formula; space group; system; experimental value; functional; remark; result
aluminum monoxycarbide; R-3m; under 12 GPa pressure; -; MS0; -; cell volume per atom 9 Å^3/atom
ScCuIn; P63/mmc; -; -; hybrid DFT (HSE06); -; enthalpy of formation -0.4 eV/atom
cobalt digermanide; Fm-3m; -; -; DFT (LDA); -; cell volume per atom 14 Å^3/atom
Al7As3P2Sb2; R3m; -; -; DFT (PBEsol); -; "G_VRH 36.84 GPa; VRH-averaged elastic modulus E 93.72 GPa; elastic stiffness coefficient c11 123.9 GPa; elastic stiffness coefficient c12 42.96 GPa; elastic stiffness coefficient c13 36.73 GPa"
indium phosphide; P63/mmc; under 2 GPa pressure; -; HSE12s; -; "density of electronic states g(E) within roughly 0.2 eV on either side of the Fermi level 0.240 states/eV per atom; mean Fermi speed 6.678 10⁵ m/s"
Ca2PtInN; P4/mmm; -; -; hybrid DFT (HSE06); -; enthalpy of formation -0.5 eV/atom
ordered Sr0.5Ca0.5BiBS4; Cm; -; -; DFT (r2SCAN); doubtful: two programs disagree under PBEsol; cell volume per atom 25 Å^3/atom
Li3Sb; Fm-3m; +1.2% shear strain between [110] and [001]; unstrained Li3Sb (β, Fm-3m): band gap 1.25 eV; hybrid DFT (HSE06); -; theoretical E_gap 1.2 eV